Calculated properties

w-AlN, O interstitial (O_i), charge -1, spin 1/2, about Cs symmetry, nucleus: Al with 4 N at 1.91 to 1.96 Å and 1 O at 1.95 Å, 1.91 Å from the atom with the most spin, mean of 2 alike by r2SCAN on HSE06 geometries (remark: this charge is never the stable one; the isotropic part lacks core polarization) => isotropic ²⁷Al hyperfine coupling a -9.66 MHz, axial ²⁷Al hyperfine coupling b (A∥ = a + 2b) 2.16 MHz